Calculated properties

2H delafossite CuGaO₂; DFT-r2SCAN; density: 6.254 g cm⁻³; mean nearest-neighbour distance: 1.890 Å; lattice constant a: 2.973 Å; lattice parameter c: 11.46 Å; Ga–neighbour distance averaged over the 6 closest atoms: 1.992 Å; vs lab value: CuGaO2 (R-3m): density 6.034 g/cm³ (X-ray)
PbSb₂O₆ (lead metaantimonate) (C2/m); DFT-PBEsol; density: 6.607 g cm⁻³; mean nearest-neighbour distance: 2.016 Å; lattice constant a: 10.14 Å; b-axis length: 3.990 Å; lattice parameter c: 7.692 Å; cell angle beta (conventional cell): 118.0 °
Ca2CuSi (Fm-3m); DFT-r2SCAN; density: 3.195 g cm⁻³; mean nearest-neighbour distance: 3.072 Å; lattice constant a: 7.095 Å; average nearest-neighbor distance at the 8-coordinate Cu site: 3.072 Å
Sn₂InTi₆ (P6̄2m); DFT-r2SCAN; density: 6.215 g cm⁻³; mean nearest-neighbour distance: 2.771 Å; lattice constant a: 7.472 Å; lattice parameter c: 3.534 Å; average nearest-neighbor distance at the 9-coordinate In site: 2.784 Å
MgTe (magnesium telluride) (P4₂/mnm); DFT-HSE06; density: 3.586 g cm⁻³; mean nearest-neighbour distance: 2.779 Å; lattice constant a: 7.800 Å; lattice parameter c: 4.625 Å; average nearest-neighbor distance at the 4-coordinate Te site: 2.797 Å; vs lab value: MgTe (wurtzite, P63mc): density 3.85 g/cm³
ordered Na₀.₅Cs₀.₅TaS₂ (P3̄m1); DFT-r2SCAN; density: 6.708 g cm⁻³; mean nearest-neighbour distance: 2.655 Å; lattice constant a: 3.451 Å; lattice parameter c: 15.50 Å; average nearest-neighbor distance at the 6-coordinate Cs site: 3.371 Å
AlTlNAs (R3m); DFT-PBEsol; density: 7.205 g cm⁻³; mean nearest-neighbour distance: 2.179 Å; lattice constant a: 3.305 Å; lattice parameter c: 46.82 Å; average distance from the Tl site to its first coordination shell: 2.348 Å
PtRhCu2 (Cmmm); DFT-r2SCAN; density: 13.43 g cm⁻³; mean nearest-neighbour distance: 2.621 Å; lattice constant a: 5.445 Å; b-axis length: 7.148 Å; lattice parameter c: 2.700 Å; average nearest-neighbor distance at the 12-coordinate Rh site: 2.651 Å
AgIn2SbS2 (I-4m2); DFT-r2SCAN; density: 5.182 g cm⁻³; mean nearest-neighbour distance: 2.595 Å; lattice constant a: 4.330 Å; lattice parameter c: 17.89 Å; average nearest-neighbor distance at the 4-coordinate Sb site: 2.771 Å
Zn₂MgTe₃ (Cmc2₁); DFT-HSE06; density: 4.867 g cm⁻³; mean nearest-neighbour distance: 2.686 Å; lattice constant a: 13.26 Å; b-axis length: 7.654 Å; lattice parameter c: 7.232 Å; average nearest-neighbor distance at the 4-coordinate Zn site: 2.667 Å
Gd3HfO (P-4m2); DFT-PBEsol; density: 10.12 g cm⁻³; mean nearest-neighbour distance: 2.588 Å; lattice constant a: 4.784 Å; lattice parameter c: 4.779 Å; average nearest-neighbor distance at the 12-coordinate Hf site: 3.381 Å
TlCaN (P4/nmm); DFT-r2SCAN; density: 7.400 g cm⁻³; mean nearest-neighbour distance: 2.227 Å; lattice constant a: 3.692 Å; lattice parameter c: 8.512 Å; average distance from the Tl site to its first coordination shell: 2.164 Å